Simulation summary

Task: estimate the r²SCAN ΔSCF on r²SCAN+rVV10 geometries result for a Cl atom (bonded to Ga of the surface) of reacted SiCl4 (split into Cl3Si (on As) and Cl (on Ga)) on pristine GaAs (110) facet (adsorption density 0.74 nm⁻²) (remark: not checked against measurements; other products may be lower).
Answer: Cl 2p3/2 core-level shift with respect to Si-bound Cl in gaseous SiCl₄ -3.84 eV, Cl 2p3/2 BE shift, initial-state part (reference: Cl bonded to Si in gas-phase SiCl₄) -1.64 eV and core-hole screening part of the Cl 2p3/2 CLS relative to Cl bonded to Si in an isolated SiCl₄ molecule -2.20 eV

Q: What does r²SCAN+rVV10 give for an inhibitor layer of pyridine (bound by pyridine + H* → C5H6N*) on amorphous TiO₂ surface bearing 4.1 OH groups per nm² (in-plane cell area 1.46 nm²) (remark: this method missed its lab check on layers' densities and losses; one more molecule would fit; one patch of a glass that a learned potential made)?
A: The stepwise reaction energy per added molecule for a coverage increase from 0.7 to 1.4 molecules/nm² is -1.05 eV and the stepwise reaction energy per added molecule for a coverage increase from 1.4 to 2 molecules/nm² is -0.78 eV.